Computed values

PET-OMat-S+D3(BJ) (machine-learned potential) run on orthorhombic RbOH (Cmcm), +1% (001) biaxial strain finished: lowest optical phonon at the zone centre (negative if imaginary) = -224.7 cm⁻¹
GGA-PBEsol run on tetragonal potassium sodium silver oxide (KNa2AgO2) (I4mm) finished: lowest optical phonon at the zone centre (negative if imaginary) = 83.96 cm⁻¹, mean electronic relative permittivity = 3.481, long-wavelength refractive index (mean over directions) = 1.866, birefringence (extraordinary less ordinary index) = 0.104
MACE-MPA-0 (machine-learned potential) run on monoclinic iridium nickel silicide (IrNiSi2) (Pm) finished: lowest optical phonon at the zone centre (negative if imaginary) = 83.49 cm⁻¹
SevenNet-l3i5 (machine-learned potential) run on trigonal HfWCN (P3m1) finished: lowest optical phonon at the zone centre (negative if imaginary) = 112.4 cm⁻¹
SevenNet-0 (machine-learned potential) run on CrMoN2 (R-3m) (remark: not the ground state) finished: lowest optical phonon at the zone centre (negative if imaginary) = 99.03 cm⁻¹
GGA-PBE run on rhombohedral lithium copper oxide (LiCu3O2) (R-3m) finished: lowest optical phonon at the zone centre (negative if imaginary) = 73.77 cm⁻¹
PET-OMat-S (machine-learned potential) run on TiNiGeV (Pmn21) finished: lowest optical phonon at the zone centre (negative if imaginary) = 65.51 cm⁻¹
PET-OMat-S (machine-learned potential) run on trigonal MgZnPI (P3m1), -0.8% (0001) biaxial strain finished: lowest optical phonon at the zone centre (negative if imaginary) = 54.14 cm⁻¹
SevenNet-0 (machine-learned potential) run on cubic ZrO2, 6 GPa finished: lowest optical phonon at the zone centre (negative if imaginary) = 227.3 cm⁻¹
GGA-PBEsol run on tetragonal Ag3Cl2F (I4/mmm) finished: lowest optical phonon at the zone centre (negative if imaginary) = 21.29 cm⁻¹, mean electronic relative permittivity = 5.270, long-wavelength refractive index (mean over directions) = 2.296
PET-OMat-S (machine-learned potential) run on tetragonal chromium phosphide (Cr2P) (I41/amd) finished: lowest optical phonon at the zone centre (negative if imaginary) = -213.7 cm⁻¹
PET-OMat-S (machine-learned potential) run on orthorhombic Co-Ru-Al compound Co2Ru3Al5 (Cmmm) finished: lowest optical phonon at the zone centre (negative if imaginary) = 92.32 cm⁻¹
GGA-PBE run on orthorhombic cadmium zinc telluride (Cd2ZnTe3) (Imm2) finished: lowest optical phonon at the zone centre (negative if imaginary) = 37.62 cm⁻¹
MACE-MPA-0 (machine-learned potential) run on tetragonal Ag-In-Sn compound Ag6InSn (P4/mmm) finished: lowest optical phonon at the zone centre (negative if imaginary) = 55.49 cm⁻¹
PET-OMAD-S (machine-learned potential) run on H2PbMoO6 (R-3) finished: lowest optical phonon at the zone centre (negative if imaginary) = -1377 cm⁻¹
PET-OMat-S (machine-learned potential) run on tetragonal Fe-Mn-Zn compound FeMn3Zn4 (P4/mmm) finished: lowest optical phonon at the zone centre (negative if imaginary) = 127.8 cm⁻¹
GGA-PBE run on tetragonal cobalt zirconium phosphide (CoZrP2) (P4/nmm), uniaxial [001] strain of +2% finished: lowest optical phonon at the zone centre (negative if imaginary) = 95.31 cm⁻¹
PET-OMat-S (machine-learned potential) run on YPtBi (F-43m), -4.5% biaxial strain in the (111) plane, other dimensions held finished: lowest optical phonon at the zone centre (negative if imaginary) = 124.6 cm⁻¹
SevenNet-l3i5+D3(BJ) (machine-learned potential) run on ScLuY2O6 (I-42m) finished: lowest optical phonon at the zone centre (negative if imaginary) = -351.8 cm⁻¹
GGA-PBEsol run on lead chloride (PbCl2), sheet, strained +1.5% along both in-plane axes finished: lowest optical phonon at the zone centre (negative if imaginary) = 78.89 cm⁻¹
GGA-PBEsol run on wurtzite CdTe (P63mc), +0.5% (0001) biaxial strain finished: lowest optical phonon at the zone centre (negative if imaginary) = 26.21 cm⁻¹
GGA-PBE run on rock-salt ZrN (Fm-3m), +3% biaxial strain in the (001) plane finished: lowest optical phonon at the zone centre (negative if imaginary) = 397.7 cm⁻¹
r²SCAN run on MgHgS2 (R3m), -1.5% biaxial strain in the (0001) plane finished: lowest optical phonon at the zone centre (negative if imaginary) = 44.46 cm⁻¹
PET-OMAD-S (machine-learned potential) run on monoclinic Ca-Au-Ga compound Ca6AuGa (C2/m) finished: lowest optical phonon at the zone centre (negative if imaginary) = -28.02 cm⁻¹